DFT results

| Compound | Case | Method | Remark | Result |
|---|---|---|---|---|
| amorphous Si11As6Se83 | - | r²SCAN+rVV10 | a learned potential made the glass; this method failed its lab check; its conductivities tend to be low | κ$_{AF}$(600 K) 0.131 W/mK |
| melt-quenched amorphous HfO2–TiO2–Ta2O5–SiO2 (52.7 mol% HfO2, 20.9 mol% TiO2, 9.9 mol% Ta2O5, 16.5 mol% SiO2) | - | r²SCAN with HSE06's shift | a learned potential made the glass | computed Tauc gap energy E$_{T}$ 4.509 eV; refractive index n at λ = 633 nm 2.049 |
| amorphous La55Si45 oxide | - | r²SCAN+rVV10 | a learned potential made the glass; this method failed its lab check; its conductivities tend to be low | Allen-Feldman thermal conductivity at room temperature 0.616 W/mK; thermal diffusivity coefficient at room temperature 0.304 mm²/s |
| amorphous Sb25As12Se51S12 | - | r²SCAN+rVV10 | a learned potential made the glass | density 4.745 g/cm^3; elastic modulus 19.007 GPa; bond length averaged over all bonds 2.540 Å; per-atom formation energy -0.119 eV/atom |
| glassy In$_{24.9}$Zn$_{18.8}$O$_{56.2}$ | - | r²SCAN with HSE06's shift | a learned potential made the glass | refractive index n at λ = 633 nm 2.162 |
| glassy Sn$_{18.9}$Ga$_{14.4}$Zn$_{3.7}$O$_{63}$ | - | r²SCAN+rVV10 | a learned potential made the glass | high-frequency relative permittivity (ε$_{∞}$) 4.00; ε(0) 13.3 |
| glassy Al$_{2}$HfO$_{5}$ | Cl interstitial defect, ⟨…⟩ over sites | HSE06 hybrid DFT | this method missed its lab check; a learned potential made the glass | vertical CTL (+1 → 0) vs. VBM 5.42 eV; vertical CTL (+1 → 0) depth from the CBM 0.31 eV; vertical CTL (0 → -1) vs. VBM 3.14 eV; vertical CTL (0 → -1) depth from the CBM 2.49 eV |
| amorphous Ge39Sb22Te39 | - | r²SCAN with HSE06's shift | a learned potential made the glass | refractive index n at λ = 1550 nm 5.099 |